First-principles data

[G0W0@ωB97X-D3(BJ)//ωB97X-D3(BJ)] gaseous YCl2(NCO), name: dichloro(isocyanato)yttrium (remark: not checked against measurements): vertical ionization energy from occupied level 1 (counted from the HOMO, degenerate levels as one) = 11.2 eV, vertical ionization energy from occupied level 2 (counted from the HOMO, degenerate levels as one) = 11.9 eV, vertical ionization energy from occupied level 3 (counted from the HOMO, degenerate levels as one) = 12.1 eV, vertical ionization energy from occupied level 4 (counted from the HOMO, degenerate levels as one) = 12.5 eV, vertical ionization energy from occupied level 5 (counted from the HOMO, degenerate levels as one) = 12.8 eV, vertical ionization energy from occupied level 6 (counted from the HOMO, degenerate levels as one) = 15.8 eV
[DD-RSH-CAM] ordered In0.5Al0.5P (space group No. 115), K_i: d_min(K–Al), q = +1 = 2.72 Å
[HSE06 hybrid DFT] β-Ga2O3, Cl_O-Zn_Ga associate, in its lowest form at each charge (remark: the supercell may bias an open shell's anisotropy; not checked against measurements): CTL (+2/+1) referenced to the valence band edge, cell volume changed hydrostatically by -1.5% = 0.329 eV, CTL (+2/+1) referenced to the valence band edge, cell volume changed hydrostatically by +1.5% = 0.311 eV, CTL (+2/+1) referenced to the valence band edge, +2% in-plane biaxial strain on (001) = 0.037 eV, Fermi level above EV at which the stable charge state changes between +2 and +1, at -1% strain under uniaxial stress along [100] = 0.414 eV, Fermi level above EV at which the stable charge state changes between +2 and +1, at +1% strain under uniaxial stress along [100] = 0.216 eV
[HSE06 band edges on the r2SCAN+rVV10 line-up] MFM capacitor at V = 0 (film: Pca21 HfO2 (111), both electrodes: Ru (0001)), 6 cation planes thick, hcp Ru strained to fit the film, abrupt single-domain model, polarization counted from cubic fluorite, with 1 O added for each outermost cation at its top interface, polarized toward the top interface (remark: this method missed its lab check): electron barrier Φe at the interface with negative bound polarization charge = 2.58 eV, electron Schottky barrier height with polarization pointing toward the interface = 3.45 eV, p-type Schottky barrier with polarisation pointing away from the interface = 3.55 eV, Schottky barrier for holes ΦBp (P toward the contact) = 2.68 eV
[rev-vdW-DF2] surface step Al(CH3)3(ads) → Al(CH3)2(ads) + CH3(ads) on Al/Rh-terminated RhAl(110) with a preadsorbed Cl coverage of 5.9 nm⁻², 1.01 nm² cell (remark: this method missed its lab check on clean surfaces' barriers; the layer rearranges into a higher form than its reference, and a lower one may exist): ETS − EIS, with the adsorbed reactant as initial state = 0.21 eV, reverse activation energy relative to the separately adsorbed products = 0.63 eV, energy of the activated complex relative to the reactant in the gas phase = -0.69 eV
[ωB97X-D3(BJ)] reactant complex of the gas-phase ligand exchange NiCp(NO) + AlCl3 → NiCl(NO) + AlCpCl2, singlet (remark: spin-contaminated): Al-C bond distance (bond that forms during the reaction) = 4.76 Å, Al-C MBO (bond formed on reaction) = 0.00
[HSE06 ΔSCF on r2SCAN geometries] amorphous Ga-Zn oxide (Ga:Zn = 1:5), O atom (of those within 4 Å) whose 1s level changes most at an O vacancy holding two H (charge 0) (remark: not checked against measurements; a learned potential made the glass; most sites include a lasting rearrangement of the glass): O 1s XPS binding-energy shift from the element's mean in the defect-free film (8-site average) = -0.37 eV, lowest of 8 site-resolved oxygen 1s binding-energy shifts, with the oxygen mean in the defect-free film taken as zero = -0.99 eV, Eb(O 1s, highest of 8 sites) − Eb(O 1s, defect-free film mean) = 0.65 eV, 1σ width of the O 1s core-level shift (CLS) distribution for 8 sites = 0.58 eV, chemical shift of the O 1s binding energy with respect to its average in the defect-free film, averaged over the 3 O atoms bound to 1 Ga and 2 Zn = -0.38 eV, O 1s XPS binding-energy shift from the element's average in the defect-free film (mean over the 3 sites 3-fold coordinated by Zn) = -0.81 eV
[PBEsol ΔSCF on r2SCAN+rVV10 geometries] Si(111):H with a single H on every topmost Si atom, Br atom (bonded to Si of the surface; one of 2 alike) of reacted Br2 (split into 2 × Br (on Si)), coverage 0.87 per nm² (remark: not checked against measurements; other products may be lower): chemical shift ΔEb of the bromine 3d5/2 binding energy relative to bromine bonded to bromine in Br2 vapour = -3.52 eV
[harmonic transition-state theory on RPBE//rev-vdW-DF2] reaction CO* → C* + O* on Al/Co-terminated CoAl(110) precovered with 6.6 AlCl per nm², 0.91 nm² cell (remark: any barrier to entering the layer is left out): log10(reaction probability per collision from the gas) at 300 °C, site blocking by the layer ignored = -12.3
[r2SCAN+rVV10] amorphous-phase Si2N2O, reaction Si-N + HCl → Si-Cl + H-N of one molecule with one Si-N bond, at one 1.72 Å bond picked as typical, with the attacked Si bonded to 4 N, and the leaving N to 3 Si at angles of 118° and 128° to the bond (remark: this method missed its lab check on reaction energies; a learned potential made the glass; other bonds change too; the molecule splits at another bond first; the attacked bond doesn't fully break): energy change on reaction, starting from the free gas and the gas-free glass (negative when favoured) = 1.36 eV
[ωB97M-V//ωB97X-D3(BJ)] gaseous SeCl(NHMe), name: chloro(methylamido)selenium: N-centred 2p character of the orbital holding the additional electron in the fragmented anion = 33 %, Se-centred 4p character of the orbital holding the additional electron in the fragmented anion = 32 %, Cl-centred 3p character of the orbital holding the additional electron in the fragmented anion = 30 %, RMS orbital radius r_rms of the additional electron in the fragmented negative ion = 2.4 Å
[rev-vdW-DF2] Q³ α-cristobalite SiO2(101) surface (4.9 SiOH nm⁻²), band of the rock of CH3 bonded to C (mixed with the C-C stretch of CH3 bonded to C; the 3rd highest in wavenumber of 3 such; 2 modes per cell) at the reacting site after the step O-SiMe3* + AlMe2(OiPr) → O-AlMe(OiPr)* + SiMe4 (earlier: SiMe3(NMe2) binds at O-H and loses NMe2 as HNMe2), 1.6 nm² cell (remark: not checked against measurements; the product may have lower forms): IR intensity per cell from the dynamic dipole normal to the surface = 0.0 km/mol